| Formula | Space group | System | Functional | Mean atomic volume [A^3/atom] |
|---|---|---|---|---|
| CoNi₅ | P6̄2m, #189 | -2% biaxial strain parallel to (0001) | DFT (r2SCAN) | 10 |